Calculated properties

Q: What does MACE-MPA-0 (machine-learned potential) give for monoclinic Nb₄Ta₃C₇ (C2/m)?
A: The shear modulus (Hill average) is 195.4 GPa, the Young's modulus (Hill average) is 495.1 GPa, the Poisson's ratio (Hill average) is 0.267, the longitudinal speed of sound in a polycrystal is 7.666 km/s, the transverse speed of sound in a polycrystal is 4.325 km/s and the elastic Debye temperature is 637.6 K.

Q: What does MACE-MPA-0 (machine-learned potential) give for monoclinic ordered Mg₀.₇₅Zn₀.₂₅O (P2₁/m)?
A: The volume is 10 Å³ per atom.

Task: estimate the RPBE result for stannite copper iron tin sulfide (uniaxial strain ε = +1.5% along [110]).
Answer: calculated band gap 0.0 eV
As measured, unstrained Cu2FeSnS4 (I-42m) has an optical gap of 1.33 eV (powder, solvothermal spheres 0.4-0.6 um, approximate value).

Q: What does DFT (PBEsol) give for cubic Ni₂CoPd (F4̄3m)?
A: The density of states within about 0.2 eV of the Fermi level is 1.364 states/eV per atom, the mean Fermi velocity is 2.151 10⁵ m/s, the spin polarisation near the Fermi level is -74.66 % and the largest spin moment on one atom is 1.954 μB.

Task: estimate the SevenNet-0 (machine-learned potential) result for orthorhombic H₂HgSnO₄ (Pmc2₁) (ε_biax = +1% in the (001) plane).
Answer: energy relative to the unstrained cell 1.019 meV/atom and mean in-plane stress, positive in tension 1.411 GPa

Q: What does PBE0@PBE give for monoclinic Zr₂N₂O (P2₁/m)?
A: The calculated smallest direct gap is 3.342 eV.

Q: What does DFT (PBE) give for SnSi3Ge4 (I-42m)?
A: The calculated band gap is 0.4 eV.

Q: What does vdW-DF-cx give for hexagonal NbNiS₄ (P6̄m2) (ε_biax = +2.4% in the (0001) plane)?
A: The volume is 18 Å³ per atom.

Q: What does MACE-MPA-0 (machine-learned potential) give for C15 yttrium dialuminide (at p = 1 GPa) (remark: without LO-TO splitting)?
A: The highest zone-center phonon frequency is 331 cm⁻¹.

Task: estimate the HSE06@PBE result for BiBr3 (P6322).
Answer: calculated band gap 2.6 eV

Q: What does DFT-LDA give for trigonal lanthanum gadolinium oxide (P3m1)?
A: The net magnetic moment is 1.4 μB per atom.

Q: What does PBE+D3(BJ) give for hexagonal PtW₂TaSe₈ (P6̄m2)?
A: The formation energy is -0.4 eV per atom.

Task: estimate the MACE-MPA-0 (machine-learned potential) result for hexagonal Ti₂CaBaO₆ (P6̄m2).
Answer: volume 14 Å³ per atom

Q: What does DFT (PBE) give for orthorhombic B₂Al₂P₃As (Amm2)?
A: The formation energy is -0.2 eV per atom.

Task: estimate the PBE+U result for rhombohedral FeRuBi₂O₆ (R3).
Answer: net magnetic moment 0.6 μB per atom

Q: What does DFT (PBE) give for monoclinic CoRu (P2/m)?
A: The net magnetic moment is 0.4 μB per atom.